[r2SCAN] CdAg₂SiSe₄ in I-42m: theoretical electronic band gap = 0.77 eV
[r2SCAN] columbite manganese niobate: K0 = 147 GPa